{"formula": "H interstitial in 5:1:6 (In:Ga:Zn) amorphous In-Ga-Zn oxide", "case": "charge 0, with H bonded to Zn at 1.63 Å, Zn at 1.76 Å, and 2.37 Å from the nearest O", "xc": "r²SCAN", "remark": "a learned potential made the glass", "Bader charge of H [e]": -0.30}
{"formula": "Pt(PF3)4 adsorbed on α-cristobalite SiO2(101) with 4.9 single silanols per nm²", "case": "coverage 0.61 per nm², intact", "xc": "r2SCAN+rVV10", "remark": "this method missed its lab check", "adsorption energy (negative if bound) [eV]": -0.73}
{"formula": "reaction Ru(cymene)(chd)* → Ru(cyclo[C(C(CH3)2)CHCHC(CH3)CHCH])(chd)* + H* on Ru(0001) precovered with 5.7 NH per nm²", "case": "1.59 nm² cell, chd: 1,3-cyclohexadiene, cymene: p-cymene", "xc": "r2SCAN+rVV10//rev-vdW-DF2", "remark": "the same calculation in rev-vdW-DF2 missed its lab check on clean surfaces' barriers; the barrier may be too high, as the path starts above the reactants' lowest state; it binds differently on the clean surface", "energy of the transition state less that on the clean surface, both relative to the gas [eV]": 1.32}
{"formula": "InGaZnO₄ quenched into the amorphous state at 270 K ps⁻¹", "case": "O atom (bonded to 2 In and 1 Ga; to 3 In and 1 Ga without the defect; 2.78 Å from the defect) at interstitial H (charge +1; as a hydroxyl; nearest metals Ga at 2.4 Å, Ga at 2.6 Å, In at 2.7 Å, In at 2.8 Å and Ga at 2.9 Å)", "xc": "r²SCAN", "remark": "not checked against measurements; a learned potential made the glass; without the cell's charged background, about 0.2 eV higher per unit of positive charge; with the core hole its sign may differ", "initial-state O 1s binding-energy shift (relative to its element's mean in the defect-free film) [eV]": 0.11, "initial-state O 1s binding-energy shift (relative to the same atom without the defect) [eV]": 0.13}
{"formula": "free-standing brookite TiO₂(001) slab with 4 cation layers", "case": "indexed on a 9.2 × 5.4 × 5.1 Å cell, bare", "xc": "HSE06 on r2SCAN+rVV10 geometries", "remark": "not checked against measurements", "surface energy (mean of both faces) [J/m²]": 1.1, "magnitude of the difference between its faces' vacuum levels [eV]": 0.00}
{"formula": "non-crystalline Si₃N₄ with 4.3 surface NH₂ and 4.3 surface NH per square nanometer", "case": "reaction [C2H2N3]* + MoCl5 → Cl* + [C2H2N3]MoCl4 at a full inhibitor layer of 1,2,4-triazole (bound by triazole + NH2* → C2H2N3* + NH3; 3.4 per nm²), less one molecule per cell,, 1.16 nm² cell", "xc": "HSE06-D3(BJ)//r2SCAN+rVV10", "remark": "not checked against measurements; its edge-sharing tetrahedra may be unusually reactive; one patch of a glass that a learned potential made; the slab has a lower form", "transition-state energy (relative to the separated reactants) [eV]": 0.30, "activation barrier (from the adsorbed state) [eV]": 1.99, "reaction energy (from the separated reactants to the adsorbed products) [eV]": -0.69, "reaction energy (from the separated reactants to the separated products) [eV]": 0.22}
{"formula": "CCF adsorbed on the Ir (111) facet", "xc": "r2SCAN+rVV10//rev-vdW-DF2", "remark": "the same calculation in rev-vdW-DF2 missed its lab check", "formation energy (against CH4(g), HF(g) and H2(g)) [eV]": 3.65}
{"formula": "bare RuAl(110)", "case": "surface Al atom (bonded to 6 Ru and 3 Al, and to S of the adsorbate; level with the adsorbate-free surface's top heavy atom) beside adsorbed atomic S, coverage 1.00 per nm²", "xc": "PBEsol ΔSCF on r2SCAN+rVV10 geometries", "remark": "its lab check passed, but had no case like this; its calibration, in a metal, may not carry over", "core-level Al 2p3/2 binding energy (from the Fermi level, calibrated to one measured line) [eV]": 72.23}
{"formula": "Hf(NEtMe)4 adsorbed on amorphous HfO2 with 6.7 OH per nm²", "case": "coverage 0.42 per nm², intact", "xc": "ωB97M-V//r2SCAN+rVV10", "remark": "not checked against measurements; partly dissociated, with a bond stretched by over 18%; one small patch, and a learned potential made the glass; at best metastable, as a reacted form is lower in r2SCAN+rVV10", "adsorption energy (negative if bound) [eV]": -2.21}
{"formula": "acetone adsorbed on bare Si(100), with buckled dimers (p(2×2))", "case": "coverage 0.85 per nm², intact", "xc": "r2SCAN+rVV10", "remark": "this method missed its lab check", "adsorption energy (negative if bound) [eV]": -2.26}
{"formula": "amorphous indium gallium zinc oxide with an atomic ratio of In:Ga:Zn = 2:2:1", "case": "O atom (bonded to 3 In and 1 Ga at 1.97 to 2.37 Å), defect-free, quenched sample 8", "xc": "LAK on r2SCAN geometries", "remark": "such values missed their lab check; a learned potential made the glass", "quadrupole coupling C_Q of ¹⁷O [MHz]": -1.14}
{"formula": "the reaction C2H2* → 2 CH* on Si/Ti-terminated Ti5Si3(0001)", "xc": "rev-vdW-DF2", "remark": "the saddle has no imaginary mode on a rigid slab; the program warned about an electronic state; the barrier may be too low, as DFT didn't follow the whole path", "C-C distance in the transition state (breaking bond) [Å]": 2.36, "net Bader charge on the adsorbate in the transition state [e]": -2.53, "zero-point correction to the forward barrier [eV]": -0.12}
{"formula": "clean TiN(100)", "case": "reaction MoO2Cl2 → MoO2Cl2* (between the inhibitors) at a full inhibitor layer of acetylacetone (enol) (bound by Hacac → C5H7O2* + ½ H2; 3.4 per nm²), less one molecule per cell,, 1.78 nm² cell", "xc": "r2SCAN+rVV10", "remark": "not checked against measurements; the top may be a constrained point on the way into the layer", "transition-state energy (relative to the separated reactants) [eV]": -1.09}
{"formula": "isolated neutral Cl–Sn diatomic system", "case": "lowest electronic state found, relative to the separate atoms", "xc": "scalar-relativistic r2SCAN", "remark": "not checked against measurements", "interaction energy (0.6 Å apart) [eV]": 913.0, "interaction energy (0.7 Å apart) [eV]": 543.0, "interaction energy (0.8 Å apart) [eV]": 328.6, "interaction energy (0.9 Å apart) [eV]": 207.4, "interaction energy (1 Å apart) [eV]": 136.0, "interaction energy (1.1 Å apart) [eV]": 91.09}
{"formula": "reaction Al(Me-amd)(CH3)* → Al(Me-amd)* + CH3* on Ni(111)", "case": "Me-amd: N,N'-dimethylacetamidinate", "xc": "harmonic transition-state theory on r2SCAN+rVV10//rev-vdW-DF2", "remark": "the same calculation in rev-vdW-DF2 missed its lab check on barriers", "log10 of the forward rate constant in s⁻¹ (200 °C)": 10.2, "log10 of the forward rate constant in s⁻¹ (300 °C)": 11.1, "log10 of the forward rate constant in s⁻¹ (400 °C)": 11.7, "log10 of the backward rate constant in s⁻¹ (300 °C, per site at unit coverages)": 9.0}
{"formula": "isolated neutral Sc–Sn diatomic system", "case": "lowest electronic state found, spin-unrestricted", "xc": "scalar-relativistic r2SCAN", "expectation value of S² (1.2 Å apart)": 0.76, "expectation value of S² (1.3 Å apart)": 0.77, "expectation value of S² (1.4 Å apart)": 0.77, "expectation value of S² (1.5 Å apart)": 0.75, "expectation value of S² (1.6 Å apart)": 0.75, "expectation value of S² (1.8 Å apart)": 0.76}
{"formula": "third intermediate in the aqueous cleavage of the Si-N bond of SiF2-NH in the ring SiF2NH(SiH2NH)2 (a cluster model of silicon nitride) by F⁻", "case": "3 further explicit waters, etchant at 1 mol/L, associative path; at this point: adduct", "xc": "ωB97M-V/SMD//B3LYP-D4", "Si-N Wiberg bond order (bond to the leaving group)": 0.38, "intrinsic atomic orbital charge on the central Si [e]": 1.88, "intrinsic atomic orbital charge on the leaving N [e]": -0.94, "Si-O Wiberg bond order (new bond)": 0.59}
{"formula": "In-Ga-O in the amorphous phase (In:Ga at. ratio 1:5)", "case": "O atom (of a hydroxyl; neighbours Ga at 1.83 Å (which has 4 O), Ga at 2.07 Å (5 O); H at 0.983 Å; 0.98 Å from the defect) at interstitial H (charge +1; as a hydroxyl; nearest metals Ga at 2.3 Å, Ga at 2.6 Å, Ga at 2.6 Å, Ga at 2.7 Å and Ga at 2.9 Å)", "xc": "HSE06 on r2SCAN geometries", "remark": "such values missed their lab check; a learned potential made the glass", "quadrupole coupling C_Q of ¹⁷O [MHz]": 7.37, "field-gradient asymmetry η": 0.59}
{"formula": "orthorhombic Ni₃Sb", "case": "r2SCAN structure, axes a < c < b", "xc": "PBEsol + Boltzmann transport with a constant mean free path", "remark": "the same calculation in r2SCAN missed its lab check", "ordinary weak-field Hall coefficient at 295 K (negative if electron-like) (field along a) [×10⁻¹⁰ m³/C]": 0.704, "ordinary weak-field Hall coefficient at 295 K (negative if electron-like) (field along b) [×10⁻¹⁰ m³/C]": -0.528, "ordinary weak-field Hall coefficient at 295 K (negative if electron-like) (field along c) [×10⁻¹⁰ m³/C]": 0.142, "ordinary weak-field Hall coefficient at 295 K (negative if electron-like) (averaged over directions) [×10⁻¹⁰ m³/C]": 0.106}
{"formula": "wurtzite GaN with Ca on 12.5% of the cation sites and compensating vacancies on 4.17% of the N sites", "case": "stress-free, one quasi-random Ga42Ca6N46 cell", "xc": "r2SCAN+rVV10", "remark": "not checked against measurements; the gap is narrow, which makes responses unsure", "static permittivity perpendicular to c (at fixed strain)": 11.52, "static permittivity along c (at fixed strain)": 14.78}
{"formula": "o-Hf₀.₅Zr₀.₅O₂(100)/a-SiO₂ heterostructure", "case": "O vacancy (charge 0; 2.1 Å into the amorphous SiO2 from the interface; nearest its centre are Si at 1.3 Å, Si at 1.4 Å and O at 2.1 Å) in a stack", "xc": "PBEsol on HSE06 geometries", "remark": "atoms' shifts narrowly missed their lab check; one small model of the interface; the alloy is an ordered stand-in", "initial-state Si 2p binding-energy shift caused by the defect (one atom 1.3 Å from the defect's centre) [eV]": 0.05, "initial-state Si 2p binding-energy shift caused by the defect (one atom 1.4 Å from the defect's centre) [eV]": -0.06, "initial-state O 1s binding-energy shift caused by the defect (one atom 2.1 Å from the defect's centre) [eV]": 0.26, "initial-state O 1s binding-energy shift caused by the defect (mean over 2 atoms 2.5 Å from the defect's centre, the 3rd highest in value of 3 sorts there) [eV]": -0.03, "initial-state O 1s binding-energy shift caused by the defect (one atom 2.5 Å from the defect's centre, the 2nd highest in value of 3 sorts there) [eV]": 0.05, "initial-state O 1s binding-energy shift caused by the defect (one atom 2.5 Å from the defect's centre, the highest in value of 3 sorts there) [eV]": 0.15}
{"formula": "WSi₂ (tungsten disilicide)", "sg": "I4/mmm", "case": "freestanding 1.82-nm-thick (110)-oriented thin film, 8 atomic layers, 300 K, current along [1-10]", "xc": "r²SCAN", "remark": "not checked against measurements", "ballistic conductance per width [G₀/nm]": 7.68, "ballistic conductance per cross-sectional area [×10¹⁵ S/m²]": 0.327, "ratio to the bulk's ballistic conductance per area": 2.50, "ratio to the bulk's conductivity (at the same constant relaxation time)": 1.16}
{"formula": "gas-phase insertion Al(CH3CH(CH3)O)(CH3)2 + SiCl2 → Al(CH3CH(CH3)O)(SiCl2CH3)(CH3)", "xc": "r2SCAN-D4//ωB97X-D3(BJ)", "reaction enthalpy at 298 K [kJ/mol]": -167.7}
{"formula": "vacuum-separated ZrO₂ (011) slab containing 12 cation planes and constructed from the non-centrosymmetric orthorhombic structure (space group Pca2_1)", "case": "polar axis c, 1×2 cell, with 1 × (O²⁻ added on the positive face and O²⁻ taken off on the negative face) per 76 Å² cell", "xc": "r2SCAN+rVV10", "remark": "not checked against measurements", "mean cation Bader charge in cation layer 7 (counted from the polarization's positive face) [e]": 2.68, "mean cation Bader charge in cation layer 8 (counted from the polarization's positive face) [e]": 2.68, "mean cation Bader charge in cation layer 9 (counted from the polarization's positive face) [e]": 2.68, "mean cation Bader charge in cation layer 10 (counted from the polarization's positive face) [e]": 2.67, "mean cation Bader charge in cation layer 11 (counted from the polarization's positive face) [e]": 2.67, "mean cation Bader charge in cation layer 12 (counted from the polarization's positive face) [e]": 2.60}